Calculated properties

formula  symmetry  system  theory  net magnetization [μ_B/atom]
cubic AgNi3N  #221  -1.5% biaxial strain in the (001) plane  r²SCAN  0.23
NbFe4Pd  F-43m  -  OFR2  1.18
tetragonal GaMn2AgTe4  #121  -  MS0  0.00
monoclinic BiCoMgK3O6  #5  -  HSE  0.25
rhombohedral FeLiF6  #148  -  GGA-PBEsol  0.38
rhombohedral ReCaF6  #148  +2% biaxial strain in the (11-20) plane  DFT-LDA  0.38
tetragonal Cu2NdGe2  #139  -  GGA-PBEsol  0.66
Cu2MnI4  I-42m  on the lattice of Cu2CoI4  DFT-LDA  0.00
MnAl  Pm-3m  +2% biaxial strain in the (111) plane, other dimensions held  HSE  1.84
monoclinic NiCo2Ru2  #10  -2% biaxial strain in the (001) plane  PBEsol+SOC  0.73
orthorhombic Cu5Co  #65  -  vdW-DF-cx  0.21
L10 IrMn  P4/mmm  +3.6% shear strain between [110] and [001]  DFT-LDA  0.00